First-principles data

BiSF [P3m1] by TASK => hole conductivity effective mass (directional harmonic mean) 1.136 m_0, optical transition energy (median) 5.818 eV
orthorhombic AgC2N3 [Pnma] by DFT-r2SCAN => hole conductivity effective mass (directional harmonic mean) 1.220 m_0
C4H9NO4Se [Pc] by r2SCAN+D3(BJ) => hole conductivity effective mass (directional harmonic mean) 2.262 m_0
triclinic Ba4Cu4SSe4Te [P-1] by DFT-PBEsol (remark: doubtful) => hole conductivity effective mass (directional harmonic mean) 0.477 m_0
monoclinic GePtS3Se [Pm] by rev-vdW-DF2 => hole conductivity effective mass (directional harmonic mean) 0.537 m_0, Hill shear modulus 29.14 GPa, polycrystalline Young's modulus (Hill) 71.44 GPa, Poisson's ratio from the Hill-averaged bulk and shear moduli 0.226
monoclinic C3H9ClSn [P2_1/m], at 1 GPa by r2SCAN+D3(BJ) (remark: doubtful) => hole conductivity effective mass (directional harmonic mean) 2.572 m_0
BaCu2TiS4 [I222] by DFT (LDA) => hole conductivity effective mass (directional harmonic mean) 0.513 m_0
triclinic C10H14O4Pt [P-1] by rVV10 (remark: doubtful) => hole conductivity effective mass (directional harmonic mean) 2.442 m_0
Xe [Fm-3m], at 4 GPa by r2SCAN+D3(BJ) => hole conductivity effective mass (directional harmonic mean) 0.816 m_0
triclinic AlC4Cs2InO12 [P-1] by rMS-RPBEl (remark: doubtful) => hole conductivity effective mass (directional harmonic mean) 5.735 m_0
tetragonal O6Pb3Sc2 [I4/mmm] by DFT-r2SCAN => hole conductivity effective mass (directional harmonic mean) 0.972 m_0
tetragonal CHN, at 3 GPa by r2SCAN+rVV10 (remark: doubtful) => hole conductivity effective mass (directional harmonic mean) 1.913 m_0
CsCdAs3O6 [R3] by mBJ (remark: doubtful) => hole conductivity effective mass (directional harmonic mean) 1.229 m_0
trigonal BaHfO8Ta2 [P-3m1] by DFT-r2SCAN => hole conductivity effective mass (directional harmonic mean) 2.840 m_0, Hill shear modulus 25.37 GPa, polycrystalline Young's modulus (Hill) 67.43 GPa, elastic stiffness coefficient c11 123.5 GPa, elastic stiffness coefficient c12 75.04 GPa
orthorhombic Cd3S3Se2Sn2 [Imm2] by DFT-PBEsol => hole conductivity effective mass (directional harmonic mean) 2.536 m_0
WMo2Se6 [P-6m2], -3% biaxial strain in the (0001) plane by DFT-r2SCAN => hole conductivity effective mass (directional harmonic mean) 0.732 m_0
orthorhombic FeSe2Tl2 [Ibam] by r2SCAN+rVV10 (remark: not the ground state; doubtful) => hole conductivity effective mass (directional harmonic mean) 0.747 m_0
monoclinic C4H4O2 [P2_1] by rVV10 (remark: doubtful) => hole conductivity effective mass (directional harmonic mean) 3.204 m_0
GaAl7P2As6 [Pm], -1% biaxial strain in the (100) plane by DFT (LDA) => hole conductivity effective mass (directional harmonic mean) 0.255 m_0
CaSn2Te3 [Immm] by DFT-PBEsol (remark: doubtful) => hole conductivity effective mass (directional harmonic mean) 0.094 m_0
CuAgC4N6 [Amm2], -1% biaxial strain in the (001) plane by DFT-r2SCAN (remark: doubtful) => hole conductivity effective mass (directional harmonic mean) 6.744 m_0
orthorhombic PbSSe3Zn3 [Pmm2] by GLLB-SC (remark: doubtful) => hole conductivity effective mass (directional harmonic mean) 0.727 m_0
tetragonal LuNbO4 [I4_1/a], on the lattice of LuBiO4 by DFT-HSE06 (remark: doubtful) => hole conductivity effective mass (directional harmonic mean) 2.300 m_0
monoclinic CaIn2O6Si [Cc], -3.6% biaxial strain in the (001) plane by DFT-r2SCAN (remark: doubtful) => hole conductivity effective mass (directional harmonic mean) 2.027 m_0
triclinic C20H17ClN2O4 [P1], at 3 GPa by DFT (LDA) (remark: doubtful) => hole conductivity effective mass (directional harmonic mean) 2.417 m_0
Ta2MoO8 [Cmm2], +2.25% shear strain between [010] and [001] by DFT-r2SCAN (remark: doubtful: the cells may differ in a second way, such as a distortion that only some of them made, so their differences needn't come from the stated change) => hole conductivity effective mass (directional harmonic mean) 2.500 m_0, strain energy per atom 0.685 meV atom⁻¹
scheelite-type O4VY [I4_1/a], +2.4% biaxial strain in the (100) plane by DFT-PBEsol => hole conductivity effective mass (directional harmonic mean) 2.062 m_0, strain energy per atom 8.205 meV atom⁻¹, mean biaxial stress (tension positive) 4.776 GPa
monoclinic Al2BGaN4 [P2/m] by DFT-r2SCAN => hole conductivity effective mass (directional harmonic mean) 0.621 m_0
orthorhombic GeLi2Se3 [Imm2] by AM05 => hole conductivity effective mass (directional harmonic mean) 0.966 m_0
TiSn3S7Se [R3m], -1% uniaxial strain along [0001] by LAK (remark: doubtful) => hole conductivity effective mass (directional harmonic mean) 1.091 m_0
monoclinic As2SSe2 [C2/m], at 2 GPa by rev-vdW-DF2 (remark: doubtful: two programs disagree under rev-vdW-DF2) => hole conductivity effective mass (directional harmonic mean) 0.277 m_0
monoclinic C3H6MoN2O6 [P2_1/m], at 4.5 GPa by DFT-HSE06 (remark: doubtful) => hole conductivity effective mass (directional harmonic mean) 2.009 m_0